Within DFT-PBE, VTaO4 (#65) is found to have an a of 6.617 angstrom, a unit-cell parameter b of 6.742 angstrom, a unit-cell edge length c of 3.036 angstrom, a mass per unit volume of 7.256 g/cm^3, an average nearest-neighbor distance of 2.003 angstrom and a shortest interatomic distance d_min of 1.996 angstrom.